{"compound": "threefold-coordinated N with a dangling bond (bonded to three Ga) near Si3N4/GaN interfaces on polar GaN faces", "system": "0.8 Å into the GaN from interface 2, the N face, (000-1), of GaN against Si3N4, total charge 0, reaction: N-H + H′2 → N-H′ + HH′", "method": "HISS", "remark": "one path at one site in one model; an end point may not be fully relaxed; the path dips below its start; not checked against measurements", "E_FS − E_IS [eV]": 0.00}
{"compound": "SiO2 layer on Si0.75Ge0.25(001) strained to match silicon in-plane", "system": "Si dangling bond (backed by two Si and one Ge, a model of the Pb1 centre) near the interface, 1.0 Å into the Si0.75Ge0.25 from interface 1, total charge 0, reaction: Si• + HCl → Si-Cl + H", "method": "HSE06", "remark": "one path at one site in one model; not checked against measurements", "E_FS − E_IS [eV]": 1.29}
{"compound": "Si dangling bond backed by two C and one N near the nitrided SiO2/4H-SiC(11-20) interface", "system": "0.6 Å into the 4H-SiC from interface 2, total charge 0, reaction: Si• + H2 → Si-H + H", "method": "r2SCAN+rVV10", "remark": "one path at one site in one model; the end was held apart, and is no minimum; the same calculation in HSE06 missed its lab check", "E_FS − E_IS [eV]": 0.46}
{"compound": "undercoordinated Si atom with three O neighbours near the interface in model 2 of SiO2 on Si(001)", "system": "2.6 Å into the amorphous SiO2 from interface 1, total charge 0, reaction: among the atoms of Si• + HCl, a step that breaks H-Cl and Si-H and forms Si-H and Si-Cl", "method": "HSE06", "remark": "one path at one site in one model; the dangling bond's spin starts on another atom; not checked against measurements", "E_FS − E_IS [eV]": 0.43}
{"compound": "a regular Al-O bond near the interface of amorphous Al2O3 on amorphous In3GaZn2O8", "system": "0.0 Å into the amorphous Al2O3 from interface 1, total charge 0, reaction: among the atoms of Al-O + HF, a step that breaks Zn-O, Zn-O, O-H, O-Al and Al-O and forms Ga-O, Zn-O, Zn-O, Zn-O, O-H and Al-O", "method": "HISS", "remark": "one path at one site in one model; may include a change elsewhere in the stack; not checked against measurements", "E_FS − E_IS [eV]": -0.20}
{"compound": "Si dangling bond (Si₂Ge back-bonds) near the interface of HfO2/SiO2 with Si0.75Ge0.25(001) strained to the Si lattice", "system": "0.4 Å into the Si0.75Ge0.25 from interface 1, the upper (001) face of Si0.75Ge0.25 against SiO2, total charge 0, reaction: among the atoms of Si• + HF, a step that breaks Ge-Si, Hf-F and O-H and forms Si-F and Si-H", "method": "HISS", "remark": "one path at one site in one model; not checked against measurements", "E_FS − E_IS [eV]": 1.00}
{"compound": "AsGaIn≡As• near Al2O3 on As-terminated In0.5Ga0.5As(001)", "system": "1.4 Å into the In0.5Ga0.5As from interface 2, the lower As-terminated (001) face of In0.5Ga0.5As against Al2O3, total charge 0, reaction: among the atoms of As• + H2O, a step that breaks O-H and forms As-H", "method": "r2SCAN", "remark": "one path at one site in one model; the reactants have a lower arrangement; not checked against measurements", "E_FS − E_IS [eV]": -0.12}